First-principles data

Ir(111)-(2×2)-O (θ = 1/4, fcc sites), surface Ir atom (bonded to 9 Ir, and to Cl of the adsorbate; 1.2 Å below the adsorbate-free surface's top heavy atom; one of 3 alike) beside reacted SiMeCl3 (split into CH3Cl2Si (on Ir and O) and Cl (on Ir)), coverage 0.98 per nm²
functional: r²SCAN+rVV10
remark: other products may be lower
smallest bonded Ir–Ir distance: 2.67 Å
upper end of the Ir–Ir bond-length range: 2.75 Å
r(Ir_surf–Cl_ads): 2.48 Å